Computed values

the reaction Rh(CH2CHCH2)3* → Rh(CH2CHCH2)2* + CH2CHCH2* on Si-terminated MnP-type RhSi(011) (axes b < a < c) by harmonic transition-state theory on rev-vdW-DF2 (remark: this method missed its lab check on barriers; no saddle, and the path may rise further) -> log10 k_f(200 °C) in s⁻¹ 10.0, log10 k_f(300 °C) in s⁻¹ 10.5, log10 k_f(400 °C) in s⁻¹ 10.9, log10(k_rev/s⁻¹) at 300 °C, per site at unit coverages -8.7, base-10 logarithm of the reactive sticking coefficient at 300 °C 0.0